DFT results

Sc2Zr8O19 (space group P-4m2) by DFT-r2SCAN -> pressure coefficient of the band gap dE_g/dP -11.2 meV/GPa, calculated dE_g/d ln V 2.28 eV, calculated slope of the minimum direct gap vs. ln(V/V_0) 3.80 eV, inverse volume compressibility 203 GPa
scandium orthotantalate (ScTaO4) (space group No. 14) by DFT-r2SCAN -> pressure coefficient of the band gap dE_g/dP 6.7 meV/GPa, calculated dE_g/d ln V -1.41 eV, calculated slope of the minimum direct gap vs. ln(V/V_0) -1.41 eV, inverse volume compressibility 211 GPa
Tb3Cu3Sb4 (space group No. 220) by DFT-r2SCAN (remark: 4f levels left out) -> pressure coefficient of the band gap dE_g/dP -1.3 meV/GPa, calculated dE_g/d ln V 0.11 eV, calculated slope of the minimum direct gap vs. ln(V/V_0) -0.64 eV, inverse volume compressibility 83.8 GPa
Sc3(SeO3)4F (space group No. 173) by DFT-r2SCAN -> pressure coefficient of the band gap dE_g/dP 18.6 meV/GPa, calculated dE_g/d ln V -1.05 eV, inverse volume compressibility 56.3 GPa
NaInS2 (space group No. 166) by DFT-r2SCAN -> pressure coefficient of the band gap dE_g/dP 14.9 meV/GPa, calculated dE_g/d ln V -0.77 eV, calculated slope of the minimum direct gap vs. ln(V/V_0) -1.24 eV, inverse volume compressibility 51.8 GPa
SnSb3(PO4)4 (space group No. 6) by DFT-r2SCAN -> pressure coefficient of the band gap dE_g/dP -42.8 meV/GPa, calculated dE_g/d ln V 1.10 eV, calculated slope of the minimum direct gap vs. ln(V/V_0) 0.59 eV, inverse volume compressibility 25.6 GPa
CsAuTe3 (space group No. 15) by r²SCAN+rVV10 -> pressure coefficient of the band gap dE_g/dP -158 meV/GPa, calculated dE_g/d ln V 2.75 eV, inverse volume compressibility 17.4 GPa
Li3TaS4 (space group No. 215) by r²SCAN+rVV10 -> pressure coefficient of the band gap dE_g/dP -76.9 meV/GPa, calculated dE_g/d ln V 0.94 eV, calculated slope of the minimum direct gap vs. ln(V/V_0) 0.43 eV, inverse volume compressibility 12.3 GPa
Tl2RuCl6 (space group No. 139) by r²SCAN+rVV10 -> pressure coefficient of the band gap dE_g/dP -42.7 meV/GPa, calculated dE_g/d ln V 1.06 eV, calculated slope of the minimum direct gap vs. ln(V/V_0) 0.85 eV, relative change in magnetic moment per unit volumetric strain, (dM/M)/(dV/V) 0.25, inverse volume compressibility 24.8 GPa
Zn2(AsO4)(OH) (space group P-1) by DFT-r2SCAN -> pressure coefficient of the band gap dE_g/dP 0.5 meV/GPa, calculated dE_g/d ln V -0.03 eV, calculated slope of the minimum direct gap vs. ln(V/V_0) -0.14 eV, inverse volume compressibility 60.5 GPa
Eu3NbO6 (space group No. 14) by DFT-r2SCAN -> pressure coefficient of the band gap dE_g/dP 1.2 meV/GPa, calculated dE_g/d ln V -0.17 eV, calculated slope of the minimum direct gap vs. ln(V/V_0) -0.22 eV, relative change in magnetic moment per unit volumetric strain, (dM/M)/(dV/V) 0.01, inverse volume compressibility 138 GPa
NaBa3AuO6 (space group No. 167) by DFT-r2SCAN -> pressure coefficient of the band gap dE_g/dP 12.6 meV/GPa, calculated dE_g/d ln V -1.14 eV, calculated slope of the minimum direct gap vs. ln(V/V_0) -1.14 eV, inverse volume compressibility 90.6 GPa
C4H8ClLiO2 (space group No. 19) by r²SCAN+rVV10 -> pressure coefficient of the band gap dE_g/dP 75.1 meV/GPa, calculated dE_g/d ln V -1.00 eV, calculated slope of the minimum direct gap vs. ln(V/V_0) -0.82 eV, inverse volume compressibility 13.3 GPa
Ga2SnGeS6 (space group No. 43) by r²SCAN+rVV10 -> pressure coefficient of the band gap dE_g/dP 91.8 meV/GPa, calculated dE_g/d ln V -2.64 eV, calculated slope of the minimum direct gap vs. ln(V/V_0) -2.64 eV, inverse volume compressibility 28.7 GPa
Ce3AlVS7 (space group No. 173) by DFT-r2SCAN -> pressure coefficient of the band gap dE_g/dP -16.9 meV/GPa, calculated dE_g/d ln V 1.00 eV, calculated slope of the minimum direct gap vs. ln(V/V_0) 0.42 eV, relative change in magnetic moment per unit volumetric strain, (dM/M)/(dV/V) 0.27, inverse volume compressibility 58.8 GPa
BaCuScTe3 (space group Cmcm) by r²SCAN+rVV10 -> pressure coefficient of the band gap dE_g/dP -41.4 meV/GPa, calculated dE_g/d ln V 1.86 eV, calculated slope of the minimum direct gap vs. ln(V/V_0) 1.01 eV, inverse volume compressibility 44.9 GPa